We ran DFT (r2SCAN) on Zr10Cu4InGa in Cmmm and found that its longest Ga–X distance (X = first-shell neighbor) is 3.113 Å.
When In5GaN5As in Cm (-1% biaxial strain in the (001) plane) is calculated with DFT (r2SCAN), the longest Ga–X distance (X = first-shell neighbor) is 2.095 Å and the strain perpendicular to the (001) plane is 0.969 %.
We ran DFT (r2SCAN) on Ga2AlN2P in Imm2 (biaxial ε_∥ = -0.5%, (010) plane) and found that its longest Ga–X distance (X = first-shell neighbor) is 2.018 Å and its strain perpendicular to the (010) plane is 0.264 %.
When InGa4N5 in Cm (at 6 GPa) is calculated with DFT (r2SCAN), the longest Ga–X distance (X = first-shell neighbor) is 1.952 Å and the ΔV/V is -3.046 %.
When GaAs5 in Cc (at 4 gigapascals) is calculated with rev-vdW-DF2, the longest Ga–X distance (X = first-shell neighbor) is 2.638 Å and the ΔV/V is -15.21 %.
We ran DFT (r2SCAN) on Sc3Pt2Ga in Immm (-0.5% biaxial strain in the (010) plane) and found that its longest Ga–X distance (X = first-shell neighbor) is 3.535 Å and its strain perpendicular to the (010) plane is 0.590 %.